First-principles data

Calculations on trigonal Ta<sub>4</sub>CN [P312] with PW91 yield a calculated band gap E<sub>g</sub> of 0.00 eV.

Calculations on wurtzite BeO [P63mc] (+1.6% uniaxial strain along [0001], other dimensions held) with PBEsol yield a strain energy E<sub>s</sub> of 2.374 meV/atom and an applied uniaxial stress (σ > 0 for tension) of 7.347 GPa.

Calculations on orthorhombic W<sub>3</sub>Re intermetallic [Immm] with WC yield a density of states N(E) averaged over approximately E<sub>F</sub> ± 0.2 eV of 0.651 states/eV per atom and an average electron speed at the Fermi level of 6.160 10⁵ m/s.

Calculations on FeB-type HfSi with PBE yield a distance from hafnium to the furthest atom in its first coordination sphere of 2.894 Å.

Calculations on WC-type VN [P-6m2] (+1% uniaxial strain along [1-100]) with GFN1-xTB (tight binding) yield a strain energy E<sub>s</sub> of 0.967 meV/atom and an applied uniaxial stress (σ > 0 for tension) of 2.809 GPa.

With WC, we obtain for monoclinic Ag<sub>2</sub>Cu<sub>3</sub>InSn<sub>2</sub> intermetallic [Pm] (at a pressure of 4.5 GPa) a density of states N(E) averaged over approximately E<sub>F</sub> ± 0.2 eV of 0.334 states/eV per atom.

With PET-OMat-S (machine-learned potential), we obtain for orthorhombic VTaO<sub>4</sub> (vanadium tantalum oxide) [Pnc2] a lowest q = 0 optical phonon frequency ν<sub>opt</sub> (minus sign if imaginary) of 123.3 cm^-1.

With PBE+D3, we obtain for a sheet of CdI2 (+1.6% biaxial strain in its plane) a CBM depth below vacuum of 3.92 eV.

When SnS2 (P-3m1) is measured, the band gap is 2.2 eV (n-type). With PBE+D3(BJ), we obtain for cubic SnS<sub>2</sub> (tin sulfide) [Pa-3] a calculated band gap E<sub>g</sub> of 0.00 eV.

With PBE+D3(BJ), we obtain for monoclinic Sb<sub>2</sub>As<sub>2</sub>Se<sub>3</sub>Te<sub>3</sub> [Pm] (uniaxial strain ε = -1.2% along [100]) a strain energy E<sub>s</sub> of 0.410 meV/atom and an applied uniaxial stress (σ > 0 for tension) of -0.399 GPa.

With PBE, we obtain for sulvanite Cu<sub>3</sub>TaTe<sub>4</sub> a calculated band gap E<sub>g</sub> of 1.15 eV.

Calculations on cubic Sr<sub>4</sub>Sn<sub>3</sub> intermetallic [I-43d] with PBEsol yield a density of states N(E) averaged over approximately E<sub>F</sub> ± 0.4 eV of 1.161 states/eV per atom.

Calculations on hexagonal HfMo<sub>2</sub>N<sub>3</sub> (hafnium molybdenum nitride) [P6<sub>3</sub>/mmc] with SevenNet-l3i5 (machine-learned potential) yield a lowest q = 0 optical phonon frequency ν<sub>opt</sub> (minus sign if imaginary) of 43.98 cm^-1.

Calculations on orthorhombic Pt<sub>2</sub>In<sub>3</sub>Al intermetallic [Cmmm] (biaxial ε<sub>∥</sub> = -4.5%, (001) plane) with PET-MAD-S 1.6 (machine-learned potential) yield a strain energy E<sub>s</sub> of 38.38 meV/atom and a mean in-plane stress (negative in compression) of -7.664 GPa.

With MS2, we obtain for TiVO4 [Cmmm] a density of states N(E) averaged over approximately E<sub>F</sub> ± 0.2 eV of 0.516 states/eV per atom, a spin polarisation near the Fermi level of 100 % and a largest local spin magnetic moment μ<sub>spin</sub> of 1.011 μ_B.

With HSE06+D3(BJ), we obtain for CdAs2O6 [P-31m] (+2% biaxial strain in the (0001) plane) a calculated direct gap E<sub>g</sub>,dir of 3.803 eV.